## orthorhombic Al2MoTi [Pmmm], at 3 GPa
AM05 results
density of states within about 0.2 eV of the Fermi level: 0.558 states/eV per atom

## HfWN2 [P-6m2], -2.4% uniaxial strain along [0001], other dimensions held
GGA-PBEsol results
density of states within about 0.2 eV of the Fermi level: 0.371 states/eV per atom

## hexagonal InNi2 [P6_3/mmc]
GGA-PBEsol results
remark: doubtful
density of states within about 0.2 eV of the Fermi level: 0.621 states/eV per atom

## orthorhombic WTi2HfO8 [Imm2]
MACE-MPA-0 (machine-learned potential) results
shear modulus (Hill average): 78.17 GPa
Young's modulus (Hill average): 205.6 GPa
Poisson's ratio (Hill average): 0.315
longitudinal speed of sound in a polycrystal: 6.463 km/s
transverse speed of sound in a polycrystal: 3.357 km/s
elastic Debye temperature: 492.8 K

## Rb2OsCl3Br3 [Fmm2]
MACE-MPA-0 (machine-learned potential) results
volume: 32 Å³/atom

## rhombohedral ordered Ga0.5Al0.5Sb [R3m]
LDA results
lowest optical phonon at the zone centre (negative if imaginary): 46.71 cm⁻¹

## AlBNP [P-6m2], -2% biaxial strain in the (0001) plane
PBE+D3 results
energy relative to the unstrained cell: 22.74 meV/atom
mean in-plane stress, positive in tension: -12.76 GPa

## NiAuGe2 [Pmn21]
GGA-PBEsol results
density: 10.16 g/cm³
mean distance to the nearest neighbour: 2.453 Å
lattice constant a: 3.826 Å
lattice constant b: 5.214 Å
lattice constant c: 6.570 Å
mean distance from the Ni site to its 10 nearest neighbours: 2.774 Å

## rhombohedral ScY2LaO6 [R3], +2% uniaxial strain along [11-20], other dimensions held
GGA-PBE results
theoretical band gap: 4.2 eV

## orthorhombic Sr3P4 [Fdd2]
r²SCAN results
remark: doubtful
hole mass (harmonic mean over directions): 1.266 m_e

## rhombohedral In7P5As2 [R3m], -2.4% uniaxial strain along [0001]
GGA-PBEsol results
remark: doubtful: the gap is so narrow that the bands may be inverted
mean electron effective mass: 0.02 m_e

## indium monoselenide, free-standing 2D crystal
GGA-PBE results
mean in-plane Young's modulus of the sheet: 22.91 N/m